First-principles data

Within the study of doping limits (r2SCAN, against HSE06's band edges), orthorhombic ZnCdO₂ (space group Pmc2₁, #26) is found to have a p-type Fermi-level pinning energy above the valence-band maximum of 0.30 eV and an upper limit of the Fermi level under n-type doping, measured down from the CBM of -2.11 eV.

Within the study of doping limits (r2SCAN+rVV10, against HSE06's band edges), trigonal In₂GeS₂ (space group P3̄m1, #164) is found to have a p-type Fermi-level pinning energy above the valence-band maximum of -0.30 eV and an upper limit of the Fermi level under n-type doping, measured down from the CBM of -0.64 eV.